At the DFT-PBEsol level, orthorhombic W3Ru (Immm, orthorhombic) shows an average DOS within approximately ±0.2 eV of the Fermi level of 0.823 states/eV per atom, an average band velocity magnitude at EF of 4.194 10⁵ m/s, an unscreened plasma energy averaged over polarisation directions of 5.975 eV and a ρ0λ averaged over transport directions of 7.464 10⁻¹⁶ Ω m².
At the DFT-PBEsol level, tetragonal SrCuAlSi2 (I-4m2, tetragonal) shows an average DOS within approximately ±0.2 eV of the Fermi level of 0.263 states/eV per atom.
At the DFT-PBEsol level, tetragonal YMn2Ga2C (P4/mmm, tetragonal) (under uniaxial strain of -3% in the [100] direction, other dimensions fixed) shows an average DOS within approximately ±0.2 eV of the Fermi level of 0.541 states/eV per atom, a spin polarisation near the Fermi level of -17.30 %, a largest atomic spin magnetic moment of 0.974 μB, a strain-induced change in total energy of 15.21 meV per atom and an applied uniaxial stress (σ > 0 for tension) of -12.42 GPa.
At the DFT-r2SCAN level, tetragonal Cd2GeSiBi4 (I-4, tetragonal) shows an average DOS within approximately ±0.2 eV of the Fermi level of 0.049 states/eV per atom.
According to LAK, A15 V3Ir has an average DOS within approximately ±0.2 eV of the Fermi level of 0.440 states/eV per atom.
At the r²SCAN+rVV10 level, YAuP2 (I-4m2) shows an average DOS within approximately ±0.2 eV of the Fermi level of 0.250 states/eV per atom and an average band velocity magnitude at EF of 5.081 10⁵ m/s.
At the DFT-HSE06 level, SnPtS2Se2 (P-6m2) shows an average DOS within approximately ±0.2 eV of the Fermi level of 0.309 states/eV per atom.
According to DFT-r2SCAN, monoclinic FeNi2S4 (C2/m, monoclinic) (remark: doubtful) has an average DOS within approximately ±0.2 eV of the Fermi level of 0.409 states/eV per atom, a spin polarisation near the Fermi level of -60.34 % and a largest atomic spin magnetic moment of 3.396 μB.
At the DFT-r2SCAN level, tetragonal ScTiAg4Al2 (P4/mmm, tetragonal) shows an average DOS within approximately ±0.2 eV of the Fermi level of 0.319 states/eV per atom.
At the DFT-PBEsol level, tetragonal MgNiO2 (I4_1/amd, tetragonal) (remark: not the ground state) shows an average DOS within approximately ±0.2 eV of the Fermi level of 0.270 states/eV per atom, a spin polarisation near the Fermi level of -24.77 % and a largest atomic spin magnetic moment of 1.395 μB.
According to DFT-r2SCAN, monoclinic Au2Al (P2_1/m, monoclinic) has an average DOS within approximately ±0.2 eV of the Fermi level of 0.217 states/eV per atom.
According to optB88-vdW, Si5C2Ge2Sn (R3m) has an average DOS within approximately ±0.2 eV of the Fermi level of 0.170 states/eV per atom.